Simulation summary

cristobalite-type boron arsenate [I-4], Cl_O center | HSE06 hybrid DFT | ε(-1/+1) − Ev 4.29 eV | Ec − ε(-1/+1) 2.57 eV
3R-copper indium oxide, Cu_i center | HSE06 hybrid DFT | ε(0/+1) − Ev 1.59 eV | Ec − ε(0/+1) 0.10 eV
β-germanium disulphide, Al_Ge center, site 4e at 0.17 0.69 0.78 | r2SCAN+rVV10 with HSE06 band edges | ε(-1/0) − Ev 0.98 eV | Ec − ε(-1/0) 2.49 eV
Cu2CdSiSeS3 [Cm], F_S center, site 4b at 0.36 0.28 0.23 | r2SCAN with HSE06 band edges (remark: further charges may be stable) | ε(-1/+1) − Ev 1.84 eV | Ec − ε(-1/+1) 0.25 eV
Y2O2(O2) [C2/m], N_O center, site 4i at 0.41 0 0.56 | HSE06 hybrid DFT | ε(0/+1) − Ev 2.13 eV | Ec − ε(0/+1) 3.61 eV | ε(-1/0) − Ev 2.71 eV | Ec − ε(-1/0) 3.03 eV
AgCuHgSiS4 [I-4], V_Si center | r2SCAN with HSE06 band edges | ε(+2/+3) − Ev 0.06 eV | Ec − ε(+2/+3) 1.40 eV | ε(0/+2) − Ev 0.51 eV | Ec − ε(0/+2) 0.95 eV
ordered Hf0.5Zr0.5O2 [Pc], (Al_Zr–Sc_Hf) defect complex, an ordered alloy | r2SCAN meta-GGA (remark: Al_Zr–Sc_Hf(+2) can rearrange into a lower defect; the host may rearrange around Al_Zr–Sc_Hf(+2); the host may rearrange around Al_Zr–Sc_Hf(0); Al_Zr–Sc_Hf can rearrange into a lower defect) | ε(0/+2) − Ev -0.13 eV
foordite (tin niobate), V_Nb center | r2SCAN with HSE06 band edges | ε(-1/0) − Ev 0.71 eV | Ec − ε(-1/0) 1.79 eV | ε(-3/-1) − Ev 1.17 eV | Ec − ε(-3/-1) 1.33 eV | ε(-5/-3) − Ev 1.80 eV | Ec − ε(-5/-3) 0.71 eV
Hf7ZrO16 [P1], Er on Zr's site | HSE06 hybrid DFT (remark: 4f levels left out) | ε(-1/+1) − Ev 0.72 eV | Ec − ε(-1/+1) 5.18 eV
YWN3 [C2/c], W_Y center, site 4e at 0 0.09 0.25 | HSE06 hybrid DFT | ε(+2/+3) − Ev 1.43 eV | Ec − ε(+2/+3) 1.94 eV | ε(+1/+2) − Ev 1.83 eV | Ec − ε(+1/+2) 1.54 eV | ε(0/+1) − Ev 2.42 eV | Ec − ε(0/+1) 0.95 eV
ordered In0.75Al0.25Sb [P-43m], Sb_Al center | HSE06 hybrid DFT | ε(+1/+2) − Ev 0.42 eV | Ec − ε(+1/+2) 0.41 eV | ε(0/+1) − Ev 0.75 eV | Ec − ε(0/+1) 0.08 eV
Zr3GeO8 [I-42m], Ge_Zr center, site 4d at 0 0.5 0.25 | HSE06 hybrid DFT (remark: further charges may be stable) | ε(0/+3) − Ev 0.78 eV | Ec − ε(0/+3) 4.94 eV | ε(-2/0) − Ev 4.36 eV | Ec − ε(-2/0) 1.36 eV